PBE0-D3(BJ) run on gas-phase reaction P(NEtMe)3 → P(NHMe)(NEtMe)2 + C2H4 (remark: not checked against measurements) finished: enthalpy of reaction at 298 K = 89.1 kJ/mol, reaction entropy change at 298 K, 1 bar = 168 J/(mol K)
rev-vdW-DF2//PBE0-D3(BJ) run on gas-phase reaction Zn(C2H5)Br → ZnHBr + C2H4 (remark: not checked against measurements) finished: enthalpy of reaction at 298 K = 103.1 kJ/mol
PBE0-D3(BJ)//ωB97X-D3(BJ) run on reaction of Ga(C2H5)3 with CH3OH to form Ga(C2H5)2(CH3O) and C2H6 in the gas phase finished: ΔH_rxn at 298 K = -89.3 kJ/mol
r2SCAN-D4//ωB97X-D3(BJ) run on the gas-phase insertion BCl3 + SiF2 → BCl2SiClF2 finished: ΔH_rxn at 298 K = -159.3 kJ/mol
ωB97M(2)//PBE0-D3(BJ) run on gas-phase reaction CoCl2 + H2 → CoHCl + HCl (remark: not checked against measurements) finished: enthalpy of reaction at 298 K = 151.6 kJ/mol
rev-vdW-DF2//PBE0-D3(BJ) run on the gas-phase reaction Ir(CH2CHCH2)(CO)3 → Ir(CH2CHCH2)(CO)2 + CO (remark: not checked against measurements) finished: enthalpy of reaction at 298 K = 83.1 kJ/mol
PW6B95-D3(BJ)//ωB97X-D3(BJ) run on homogeneous gas reaction in which TiF4 and AlH3 swap ligands to yield TiHF3 and AlH2F (remark: not checked against measurements) finished: ΔH_rxn at 298 K = 7.5 kJ/mol
PBE0-D3(BJ) run on gas-phase reaction Sn(OiPr)2 → Sn(OH)(OiPr) + propene (remark: not checked against measurements) finished: enthalpy of reaction at 298 K = 67.2 kJ/mol, reaction entropy change at 298 K, 1 bar = 176 J/(mol K)
ωB97M-V//PBE0-D3(BJ) run on gas-phase reaction Ni(EtCp)2 → Ni(EtCp)(CH3) + cyclo[C(CH2)CHCHCHCH] (remark: not checked against measurements) finished: enthalpy of reaction at 298 K = 256.0 kJ/mol
ωB97M-V//ωB97X-D3(BJ) run on abstraction MoO2Br2(g) + SiCl3(g) → MoO2Br(g) + SiBrCl3(g) (remark: this method missed its lab check on transition metals' reaction enthalpies) finished: ΔH_rxn at 298 K = -53.4 kJ/mol, reaction free energy ΔG at 100 °C and 1 bar = -56.4 kJ/mol, reaction free energy ΔG at 200 °C and 1 bar = -57.2 kJ/mol, reaction free energy ΔG at 300 °C and 1 bar = -58.0 kJ/mol, reaction free energy ΔG at 400 °C and 1 bar = -58.8 kJ/mol
CCSD(T)//ωB97X-D3(BJ) run on the gas-phase protolysis RhCl(CO)2 + (CH3)3CNH2 → Rh((CH3)3CNH)(CO)2 + HCl (remark: the same calculation in ωB97M-V missed its lab check on transition metals' reaction enthalpies) finished: ΔH_rxn at 298 K = 53.2 kJ/mol
ωB97M-V//PBE0-D3(BJ) run on gas-phase reaction Cu(OEt) → CuH + MeCHO (remark: not checked against measurements) finished: enthalpy of reaction at 298 K = 47.0 kJ/mol, free energy change ΔG for the reaction at 298 K, 1 bar = 6 kJ/mol, free energy change ΔG for the reaction at 500 K, 1 bar = -23 kJ/mol, free energy change ΔG for the reaction at 700 K, 1 bar = -52 kJ/mol
PW6B95-D3(BJ)//ωB97X-D3(BJ) run on the gas-phase oxidative addition RhCl(CO) + SiH2Cl2 → Rh(SiH2Cl)Cl2(CO) (remark: the same calculation in ωB97M-V missed its lab check on transition metals' reaction enthalpies) finished: ΔH_rxn at 298 K = -78.2 kJ/mol
r2SCAN-D4//ωB97X-D3(BJ) run on reaction of ZrF4 with HI to form ZrF3I and HF in the gas phase (remark: the same calculation in ωB97M-V missed its lab check on transition metals' reaction enthalpies) finished: ΔH_rxn at 298 K = 41.1 kJ/mol
r2SCAN-D4//ωB97X-D3(BJ) run on homogeneous gas reaction in which MoO2Br2 and SiH2Cl2 swap ligands to yield MoH(O)2Br and SiHBrCl2 (remark: not checked against measurements) finished: ΔH_rxn at 298 K = 55.6 kJ/mol
RPBE//PBE0-D3(BJ) run on the gas-phase reaction cyclo[CH(SiH3)CHCHCHCH] → cyclo[C(SiH3)CHCHCHCH] + H (remark: not checked against measurements) finished: enthalpy of reaction at 298 K = 322.3 kJ/mol
PBE0-D3(BJ) run on gas-phase reaction cyclo[C(CCH)CHCHCHCHCH] → cyclo[C(CCH)CHCCCHCH] + H2 (remark: not checked against measurements) finished: enthalpy of reaction at 298 K = 418.3 kJ/mol, ΔS at 298 K and 1 bar = 136 J/(mol K)
CCSD(T)//PBE0-D3(BJ) run on gas-phase reaction Al(CH3CH(CH3)O)(N(CH3)2)2 → Al(CH3CH(CH3)O)(N(CH3)2) + N(CH3)2 (remark: not checked against measurements) finished: enthalpy of reaction at 298 K = 384.5 kJ/mol
CCSD(T)//PBE0-D3(BJ) run on gas-phase reaction In(NMe2)3 → InH(NMe2)2 + MeN=CH2 (remark: not checked against measurements) finished: enthalpy of reaction at 298 K = 80.1 kJ/mol
optB88-vdW//PBE0-D3(BJ) run on gas-phase reaction WCl6 → WCl5 + Cl (remark: spin-orbit coupling is treated only roughly) finished: enthalpy of reaction at 298 K = 254.7 kJ/mol
r2SCAN-D4//PBE0-D3(BJ) run on gas-phase reaction SiH3(OiPr) → SiH4 + Me2CO (remark: not checked against measurements) finished: enthalpy of reaction at 298 K = 128.2 kJ/mol
ωB97M-V//PBE0-D3(BJ) run on gas-phase reaction Zn(NiPr2)2 → ZnH(NiPr2) + iPrN=CMe2 (remark: not checked against measurements) finished: enthalpy of reaction at 298 K = 86.8 kJ/mol, free energy change ΔG for the reaction at 298 K, 1 bar = 27 kJ/mol, free energy change ΔG for the reaction at 500 K, 1 bar = -17 kJ/mol, free energy change ΔG for the reaction at 700 K, 1 bar = -61 kJ/mol
PBE0-D3(BJ) run on gas-phase reaction Mo(OMe)5 → MoH(OMe)4 + HCHO (remark: not checked against measurements) finished: enthalpy of reaction at 298 K = 203.0 kJ/mol, reaction entropy change at 298 K, 1 bar = 166 J/(mol K)
r2SCAN-D4//PBE0-D3(BJ) run on gas-phase reaction CH3CN → CH2CN + H finished: enthalpy of reaction at 298 K = 374.3 kJ/mol
r2SCAN-D4//PBE0-D3(BJ) run on gas-phase reaction Hf(OtBu)4 + NH3 → Hf(NH2)(OtBu)3 + tBuOH (remark: not checked against measurements) finished: enthalpy of reaction at 298 K = 77.6 kJ/mol
PBE0-D3(BJ)//ωB97X-D3(BJ) run on homogeneous gas reaction in which Al(CH3)2Cl and AlH3 swap ligands to yield AlH(CH3)Cl and AlH2(CH3) (remark: not checked against measurements) finished: ΔH_rxn at 298 K = 3.9 kJ/mol
r2SCAN-D4//ωB97X-D3(BJ) run on the gas-phase abstraction ZrCl4 + H → ZrCl3 + HCl (remark: the same calculation in ωB97M-V missed its lab check on transition metals' reaction enthalpies) finished: ΔH_rxn at 298 K = 55.4 kJ/mol
CCSD(T)//PBE0-D3(BJ) run on gas-phase reaction Si(NMe2)3(OiPr) → Si(NMe2)3(OH) + propene (remark: not checked against measurements) finished: enthalpy of reaction at 298 K = 63.4 kJ/mol
r2SCAN-D4//ωB97X-D3(BJ) run on gas-phase oxidative addition of HCl to Rh(acac) to give RhH(acac)Cl, acac: acetylacetonate (remark: the same calculation in ωB97M-V missed its lab check on transition metals' reaction enthalpies; a ground state's spin is unsure) finished: ΔH_rxn at 298 K = -206.2 kJ/mol
ωB97M(2)//PBE0-D3(BJ) run on gas-phase reaction AlH2(SMe) → AlH + MeSH (remark: not checked against measurements) finished: enthalpy of reaction at 298 K = 219.3 kJ/mol
CCSD(T)//PBE0-D3(BJ) run on gas-phase reaction Bi(OiPr)3 + H2O → Bi(OH)(OiPr)2 + iPrOH (remark: not checked against measurements) finished: enthalpy of reaction at 298 K = 10.3 kJ/mol
PBE0-D3(BJ) run on the gas-phase reaction Si(CH3)3(OCH(CH2N(CH3)2)(CH3)) → Si(CH3)3(OCHCH3) + CH3N(CH2)CH3 (remark: not checked against measurements) finished: enthalpy of reaction at 298 K = 304.1 kJ/mol, ΔS at 298 K and 1 bar = 228 J/(mol K)